Simulation summary

## Sr3Ca2Sb3 (#193)
r²SCAN+SOC results
density of states within about 0.4 eV of the Fermi level: 0.286 states/eV per atom

## LuF3 (lutetium(III) fluoride) (#221), neutral F vacancy, 32-atom cell
PBEsol results
net spin moment of the cell: 1 μB

## Ti2AgAl3 (#12), Cu at the Ag position, 1 in 6
HSE06 results
substitution energy: -0.28 eV

## LaYNi7 (#160)
r²SCAN+rVV10 results
density of states within about 0.4 eV of the Fermi level: 0.836 states/eV per atom
spin polarisation near the Fermi level: -35.11 %
largest spin moment on one atom: 0.476 μB